Calculations on an In atom (with a share of the trapped electrons; neighbours O at 2.16, 2.20, 2.25 and 2.27 Å; nearest metal In at 2.78 Å; 1.99 Å from the defect) at an O vacancy holding one H (charge -1; as H on metal; the missing O was bonded to 3 In; nearest metals In at 1.8 Å, In at 2.0 Å, In at 2.5 Å, Zn at 2.6 Å and In at 3.6 Å) in a-InGaZnO (In:Ga:Zn = 3:1:1) with DFT (r2SCAN) (remark: such values missed their lab check, which had only other elements; a learned potential made the glass; metals trap two of the electrons, and in HSE06 such forms are almost never as stable as charge +1) yield a ¹¹⁵In nuclear quadrupole coupling constant (C_Q) of -170 MHz and an electric field gradient asymmetry parameter of 0.77.
Calculations on anatase TiO2 ((100) film at +3% biaxial strain, space group Imma) with DFT (LDA) (remark: not checked against measurements) yield a strain energy referenced to the fully relaxed, stress-free cell of 54.1 meV per formula unit and an average biaxial stress (+ tensile, − compressive) of 8.1 GPa.
Calculations on a N_O-Si_Hf pair in ferroelectric orthorhombic HfO2 (most favourable atomic arrangement for each defect charge) with hybrid DFT (HSE06) (remark: not checked against measurements) yield a change in defect formation energy at -1.5% volumetric strain under hydrostatic deformation, charge state -1, Fermi level at the VBM of 72 meV, a change in defect formation energy at +1.5% volumetric strain under hydrostatic deformation, charge state -1, Fermi level at the VBM of -81 meV, a ΔE_form (-2% biaxial strain, (001) plane, q = -1, E_F at VBM) of 120 meV, a ΔE_form (+2% biaxial strain, (001) plane, q = -1, E_F at VBM) of -264 meV, a ΔE^f (q = -1, E_F = E_v, σ ∥ [100], ε = -1%) of 36 meV and a ΔE^f (q = -1, E_F = E_v, σ ∥ [100], ε = +1%) of -49 meV.
With PBEsol on r²SCAN geometries, we obtain for the recoil ejection of AlF from the surface of fluorinated α-Al2O3(0001), with 5.1 terminal F and 5.1 bridging F per nm² (kick along the outward normal to the group AlF as a whole, which has 2 Al-O and 1 Al-F bonds to the surface and whose Al lies 1.61 Å below the highest atom, 1.37 nm² cell at 0 K) (remark: not checked against measurements) a frozen-geometry removal energy E_rem of neutral AlF of 10.60 eV.
With rev-vdW-DF2, we obtain for cyclo[CCHCHCHCHCH] adsorbed on Mo/N-terminated β-Mo2N(001) (remark: this method missed its lab check) a formation energy ΔE_f with respect to gaseous CH4 and H2 of 4.75 eV.
With DFT (r2SCAN), we obtain for the (21-31) twin boundary in hcp Ru (remark: this method missed its lab check) an excess energy of the grain boundary per unit area of 1.965 J m-2 and an area-normalized excess volume of 0.30 Å.
Calculations on O-deficient site (V_O) with added N close to the a-Al2O3/a-InGa3Zn2O8 interface (distance from interface 1 into the amorphous Al2O3: 0.7 Å) with HISS (remark: one site in one model; includes a wider rearrangement of the stack; the same calculation in HSE06 missed its lab check) yield an E(+2/+1) − E_V, with E_V of amorphous InGa3Zn2O8 of 1.67 eV and an E(+1/0) − E_V, with E_V of amorphous InGa3Zn2O8 of 2.48 eV.
With r²SCAN + transition-state theory with r²SCAN vibrations, we obtain for Cu2Al3 (space group P-3m1) (0.2 at.% excess Al) (remark: this method missed its lab check on diffusion in compounds; a lower path may exist) an activation energy for net-transport (non-tracer) diffusion of Cu along the c axis at 300 °C of 1.48 eV, a log10 D_Cu (cm²/s) at 100 °C, ∥ c, net transport, not tracer of -21.9, a log10 D_Cu (cm²/s) at 300 °C, ∥ c, net transport, not tracer of -15.1, a log10 D_Cu (cm²/s) at 400 °C, ∥ c, net transport, not tracer of -13.1, a D_0,c(Cu), net-transport diffusivity, not tracer of 0.009 cm²/s and an activation volume for net-transport (non-tracer) diffusion of Cu along the c axis of 1.06 atomic volumes.
Calculations on the reaction Ta(NH2)Cl3* → TaCl3* + NH2* on N-terminated ε-TaN(10-11) with r²SCAN+rVV10//rev-vdW-DF2 (remark: this method puts whole depositions too far uphill) yield a reaction energy at infinite separation of the adsorbed species of -0.47 eV.
With r²SCAN molecular dynamics, we obtain for the recoil ejection of GeH from the surface of (2×1)-reconstructed Si0.5Ge0.5(100) surface with every dimer atom capped by a single H (kick 25° from the outward normal at a random open azimuth to the group GeH as a whole, which has 2 Ge-Ge and 1 Ge-Si bonds to the surface and whose Ge lies 1.45 Å below the highest atom, 1.22 nm² cell at 0 K, one trajectory after a recoil of 8.49 eV) a force pulling the GeH fragment back toward the surface at 12.76 fs of 2.92 eV/Å, a force pulling the GeH fragment back toward the surface at 25.32 fs of 3.73 eV/Å, a force pulling the GeH fragment back toward the surface at 42.85 fs of 2.32 eV/Å, a force pulling the GeH fragment back toward the surface at 62.13 fs of 1.83 eV/Å, a force pulling the GeH fragment back toward the surface at 87.62 fs of 1.49 eV/Å and a force pulling the GeH fragment back toward the surface at 119.79 fs of 0.38 eV/Å.
Calculations on a Ga atom (neighbours O at 1.85, 1.89 and 1.93 Å; H at 1.69 and 1.81 Å; nearest metal Ga at 3.15 Å; 1.57 Å from the defect) at an O vacancy holding two H (charge 0; as two H on metals; the missing O was bonded to 3 Ga; nearest metals Ga at 1.6 Å, Ga at 1.8 Å, Ga at 2.7 Å, Ga at 2.8 Å and Ga at 3.4 Å) in amorphous Ga2O3 with LAK ΔSCF on r²SCAN geometries (remark: not checked against measurements; a learned potential made the glass) yield a Ga 2p core-level shift (CLS) from the mean Ga binding energy in the pristine film of 0.02 eV.
Calculations on a free pair of neutral beryllium and sulfur atoms (ΔE = E_pair − ΣE_atom, lowest electronic state identified) with scalar-relativistic MP2 (remark: not checked against measurements) yield a pair interaction energy at an interatomic distance of 1.4 Å of -0.929 eV and a pair interaction energy at an interatomic distance of 1.5 Å of -2.469 eV.